{"formula": "LaZnSbO", "sg": "P4/nmm", "case": "point defect Zr_La, in the growth that favours it most", "xc": "r2SCAN with HSE06 band edges", "ΔHf (EF = E_VBM + Eg/2) [eV]": 1.06}
{"formula": "SrMoN3", "sg": "P1", "case": "point defect O_N, site 1a at 0.06 0.11 0.42, in equilibrium with the phases into which the crystal would decompose", "xc": "r2SCAN with HSE06 band edges", "remark": "further charges may be stable", "ΔHf (EF = E_VBM + Eg/2) [eV]": -0.30}